formula, space group, case, method, refractive index at 1350 nm, birefringence at 1350 nm
Ti₂HfSe₂S₄, "Cm, monoclinic", "gap: HSE06, wavelength: 1350, thickness: 500", "r²SCAN+D4 with independent particles and HSE06's gap, at 1350 nm", 4.11, 1.740